Simulation summary

[r²SCAN] S-doped Σ9 (114)[11̄0] symmetric tilt grain boundary of fcc Cu, solute at its minimum-energy site, area per solute 1.08 nm²: shortest S-Cu distance from the solute = 2.39 Å, Bader charge of the S solute = -0.76 e, Voronoi volume of the S solute = 11.8 Å³